r2SCAN on r2SCAN+rVV10 geometries run on bare Ge(100), with buckled dimers (p(2×2)), Mo atom (bonded to O and 4 Cl) of intact adsorbed MoOCl4, coverage 0.78 per nm² (remark: at best metastable, as a reacted form is lower) finished: Bader charge of Mo (ground state) = 1.88 e